Calculated properties

[rev-vdW-DF2//r2SCAN+rVV10] initially bare Ag(100), after adsorbing 18.1 O per nm², removal of one surface atom as Ag(g), 1.33 nm² cell (remark: not checked against measurements; a rebuilt layer, which a real surface needn't reach; an upper bound; the slab may be too thin): removal energy at the easiest site found, with any ligands taken from the surface = 2.71 eV
[r2SCAN+rVV10] Ge(100)-(2×1) passivated with one H per dimer atom, in which 0.8 H/nm² have been swapped for F, removal of one surface atom as GeF(g), 1.28 nm² cell (remark: not checked against measurements; an upper bound): removal energy at the easiest site found, with any ligands taken from the surface = 5.04 eV
[HSE06//r2SCAN+rVV10] SrTiO3(001) (tetragonal, TiO2-terminated), starting from the bare surface, with 7.4 O per square nanometre exchanged for 2 F apiece, removal of one surface atom as SrF2(g), 1.21 nm² cell (remark: not checked against measurements; a rebuilt layer, which a real surface needn't reach; an upper bound; the slab may be too thin): removal energy at the easiest site found, with any ligands taken from the surface = 3.86 eV
[rev-vdW-DF2//r2SCAN+rVV10] restructured form of adsorbate-free C54-TiSi2(001) after adsorbing 15.3 O per nm², removal of one surface atom as TiO2(g), 1.57 nm² cell (remark: not checked against measurements; a rebuilt layer, which a real surface needn't reach; an upper bound): removal energy at the easiest site found, with any ligands taken from the surface = 7.58 eV
[RPBE//r2SCAN+rVV10] initially clean Au(100) after adsorption of 17.8 F atoms per nm², removal of one surface atom as AuF3(g), 1.34 nm² cell (remark: not checked against measurements; a rebuilt layer, which a real surface needn't reach; an upper bound): removal energy at the easiest site found, with any ligands taken from the surface = 0.55 eV
[RPBE//r2SCAN+rVV10] 4H-SiC(0001) slab whose top Si atoms each carry one H, after adsorbing 12.2 H per nm², removal of one surface atom as CH4(g), 0.98 nm² cell (remark: not checked against measurements; a rebuilt layer, which a real surface needn't reach; an upper bound; on the hexagonally stacked one of this polytype's two terraces): removal energy at the easiest site found, with any ligands taken from the surface = 1.20 eV
[HSE06//r2SCAN+rVV10] Cl-adsorbed GaAs(110) (θ = 3.0 Cl/nm², initially adsorbate-free surface), removal of one surface atom as GaCl3(g), 1.35 nm² cell (remark: not checked against measurements; a rebuilt layer, which a real surface needn't reach; an upper bound): removal energy at the easiest site found, with any ligands taken from the surface = 3.84 eV
[r2SCAN+rVV10] initially bare Mo(211), after adsorbing 2.1 N per nm², removal of one surface atom as Mo(g), 0.97 nm² cell (remark: not checked against measurements; an upper bound; its electronic state is in doubt; r2SCAN+rVV10's magnetism here may be an artefact): removal energy at the easiest site found, with any ligands taken from the surface = 6.88 eV